First-principles data

With r2SCAN, we obtain for tetragonal AlNi6Zr (P4/mmm, #123) a bulk modulus K of 195 GPa.
With HSE06, we obtain for monoclinic Er2K3SbTe6 (C2/m, #12) (remark: 4f levels left out) a calculated lowest direct bandgap of 2.61 eV, a calculated band-gap energy (incl. SOC) of 2.32 eV and a calculated lowest direct bandgap including spin-orbit interaction of 2.39 eV.
With r2SCAN, we obtain for ZrTi3Pd12 (P4/mmm) a formation energy per atom of -0.7 eV atom⁻¹.
Calculations on rhombohedral Pt3Ir (R-3m, #166) with r2SCAN yield an average QTAIM charge of Ir of 0.11 e and an average QTAIM charge of Pt of -0.04 e.
With r2SCAN, we obtain for hexagonal FeLu6Sb2 (P-62m, #189) (remark: metallic, and in good metals electrons carry most of the heat) a B/G ratio of 1.58, a longitudinal speed of sound of 3.58 km/s, a sound velocity vT (shear mode) of 2.10 km/s, a vm of 2.33 km/s, a Debye temperature of 237 K and an amorphous limit of the lattice thermal conductivity of 0.51 W/mK.
Calculations on monoclinic PuK2Br6 (C2/m, #12) with r²SCAN+rVV10 yield a conduction-band density-of-states effective mass of 7.4 m0, a NC (300 K) of 5.1e+20 cm⁻³, a spacing of the two lowest conduction bands in the spin channel of the CBM of 0.18 eV, an exchange splitting between the conduction band minima of the two spin channels of 1.15 eV, a hole effective mass of 3.8 m0 and a density of states effective mass of holes of 3.7 m0.
Calculations on monoclinic CoV2O10P2 (P21/c, #14) with r²SCAN+U yield an electron occupation of the 2p subshell per oxygen atom of 5.0 and a VBM-referenced center of mass of the occupied O 2p partial DOS of -4.21 eV.
Calculations on monoclinic ZnBa2SbP (P21/m, #11) with r²SCAN+rVV10 yield an electron occupation of the 5p subshell per antimony atom of 4.7, a VBM-referenced center of mass of the occupied Sb 5p partial DOS of -1.74 eV, an electron occupation of the 3p subshell per phosphorus atom of 4.9 and a VBM-referenced center of mass of the occupied P 3p partial DOS of -1.53 eV.